Simulation summary

triclinic Ba3 O6 W1 in P1, no. 1
functional: HSE06
calculated energy band gap: 4.36 eV

CsMgScI6 in P312
functional: r²SCAN+rVV10
calculated energy band gap: 2.73 eV

tetragonal Au2 Si1 Te4 Zn1 in I-42m, no. 121
functional: HSE06
calculated energy band gap: 0.25 eV

orthorhombic Al1 Sb9 Sr11 in Iba2, no. 45
functional: r²SCAN+rVV10
calculated energy band gap: 1.30 eV

triclinic Cm4Se7S in P1, no. 1
functional: HSE06
calculated energy band gap: 0.56 eV

Na3AmBi2 in P-3m1
functional: HSE06
calculated energy band gap: 0.00 eV

rhombohedral Mn1 P2 S6 in R3, no. 146
functional: r²SCAN+rVV10
calculated energy band gap: 0.76 eV

Th(C2O4)2·4H2O in C2/c
functional: r²SCAN+rVV10
calculated energy band gap: 3.71 eV

Ba6Mg23 in Fm-3m
functional: r2SCAN
calculated energy band gap: 0.00 eV

orthorhombic As1 Li2 Na1 S4 in Pmn21, no. 31
functional: HSE06
calculated energy band gap: 3.36 eV

hexagonal O2 Si1 in P6522, no. 179
functional: HSE06
calculated energy band gap: 7.39 eV
experiment: O2 Si1 (amorphous, fused silica): band gap = 9.0 eV (298 K)

Cr4O3F9 in P1
functional: r²SCAN+U
calculated energy band gap: 0.54 eV

Rb2CaCdBr6 in P21/c
functional: HSE06
calculated energy band gap: 4.56 eV

C20H20I2N8 in P-1
functional: HSE06
calculated energy band gap: 3.52 eV

triclinic Ca2 O8 Se3 in P-1, no. 2
functional: GW (G0W0 from r²SCAN)
calculated energy band gap: 6.15 eV

hexagonal Ba5 H1 P3 in P63/mcm, no. 193
functional: HSE06
calculated energy band gap: 1.26 eV

Rb2Cu2GeCl6 in C2/m
functional: HSE06
calculated energy band gap: 2.86 eV

MnV3Se6 in R3
functional: r2SCAN
calculated energy band gap: 0.00 eV

monoclinic Ge2 Mg1 O8 Sr3 in C2/c, no. 15
functional: HSE06
calculated energy band gap: 5.66 eV

triclinic C16H20O2 in P-1, no. 2
functional: HSE06
calculated energy band gap: 3.76 eV

monoclinic Li2 Pa1 S4 Sc1 in P2/m, no. 10
functional: HSE06
calculated energy band gap: 0.00 eV

hexagonal Ga1 Ti2 in P63/mmc, no. 194
functional: r2SCAN
calculated energy band gap: 0.00 eV

bixbyite Ni2O3
functional: HSE06
calculated energy band gap: 0.00 eV

orthorhombic Cl4 Cs1 Fe1 in Pnma, no. 62
functional: HSE06
calculated energy band gap: 3.70 eV

trigonal KLa(SO4)2·H2O in P3221, no. 154
functional: HSE06
calculated energy band gap: 7.66 eV

CaGd2O4 in Pnma
functional: HSE06
calculated energy band gap: 5.00 eV

tetragonal Au2 Pd5 Sn1 in I4/mmm, no. 139
functional: HSE06
calculated energy band gap: 0.00 eV

tetragonal Al2 Ga1 Ti1 in I4/mmm, no. 139
functional: r2SCAN
calculated energy band gap: 0.00 eV

tetragonal CaCl2
functional: r²SCAN+rVV10
calculated energy band gap: 5.88 eV
experiment: CaCl2 (Pnnm): band gap = 10.5 eV (single crystal, XPS and quantum yield)

monoclinic Cu1 Se2 Te2 in C2/c, no. 15
functional: HSE06
calculated energy band gap: 0.00 eV

tetragonal Ho2 Ni2 Sn1 in P4/mbm, no. 127
functional: r2SCAN
remark: 4f levels left out
calculated energy band gap: 0.00 eV

orthorhombic Ce1 Sc1 Se3 in Cmcm, no. 63
functional: HSE06
calculated energy band gap: 0.79 eV